orthorhombic GeAsSe in Pnna, no. 52, point defect Li_i / r²SCAN+rVV10 (remark: this charge state isn't settled) / nearest-neighbour Li–Se distance, charge state +1: 2.52 Å / nearest-neighbour Li–Se distance, charge state -1: 2.53 Å